RPBE//rev-vdW-DF2 gives the reaction RhO(Cp)* → RhO* + (Cp)* on Rh(100) (remark: a bond is so stretched that an adsorbate may be little more than its pieces) an activation barrier from the adsorbed reactant of 0.71 eV.
RPBE//rev-vdW-DF2 predicts that the reaction Ru(PhEt)* → Ru(cyclo[C(CH2CH2)CHCHCHCHCH])* + H* on Ru(10-15) precovered with 13.3 O per nm² (1.35 nm² cell, PhEt: ethylbenzene) (remark: the surface itself rearranges; the search may have missed a lower arrangement of the layer) has an activation barrier from the adsorbed reactant of 2.62 eV.
rev-vdW-DF2 gives *MoO2F2 → *MoO2F + *F on Mo(110) predosed with oxygen to 10.7 atoms nm⁻² (in-plane cell area 1.12 nm²) (remark: this method missed its lab check on clean surfaces' barriers; the layer rearranges into a higher form than its reference, and a lower one may exist; the layer has a lower arrangement that the search missed) an activation barrier from the adsorbed reactant of 0.21 eV.
optB88-vdW//rev-vdW-DF2 gives adsorbed Ir(acac)(CO)2 → adsorbed Ir(acac)(CO) + adsorbed CO on Ir(111) pre-covered by NH at 5.6 nm⁻² (1.61 nm² cell, acac: acetylacetonate) (remark: the same calculation in rev-vdW-DF2 missed its lab check on clean surfaces' barriers; the layer has a lower arrangement that the search missed; the search may have missed a lower arrangement of the layer) an activation barrier from the adsorbed reactant of 0.74 eV, an energy of the transition state relative to the gas-phase reactant of -1.72 eV and an energy of the transition state less that on the clean surface, both relative to the gas of 0.83 eV.